DFT-r2SCAN predicts that the (110) surface of NbO (Pm-3m) (3.9 Å film) has a mean nearest-neighbour distance of 1.997 angstrom, a z_max − z_min of the slab's atomic positions of 2.697 angstrom and a minimum atomic pair distance r_min of 1.985 angstrom.
r2SCAN+SOC gives a neutral W-on-Ru antisite in W2Ru3Ir3 (P-6m2) (24-atom cell, from the pure elements) (remark: doubtful: it includes the strain energy of another functional's geometry) an energy of formation of 0.88 eV.
DFT-PBEsol gives MgCdTe2 (Pmc21) a calculated Eg of 1.48 eV.
HISS gives ZnCu2Sr2 (C2/m, no. 12) a DOS near EF (about ±0.4 eV) of 0.419 states/eV per atom.
BEEF-vdW gives a (110) slab of AuLiS2 (C2/m, no. 12) (slab thickness = 12.6 Å) an ionisation energy of 5.61 eV.
SOGGA gives a (110) slab of ZnRu2V (Fm-3m, no. 225) (slab thickness = 6.3 Å) (remark: doubtful: it includes the strain energy of another functional's geometry) a surface energy γ of 2.64 J/m².
DFT (LDA) predicts that a sheet of PbAt2 (R-3m) (2 layers) has an ionisation energy of 6.10 eV.
vdW-DF2 predicts that W substituting for Al (site 1 of 4) in kyanite (Al2SiO5) (P-1) (1 in 8) has a M_tot per cell of 3.004 Bohr magnetons and a maximum spin magnetic moment on a single atom of 2.224 Bohr magnetons.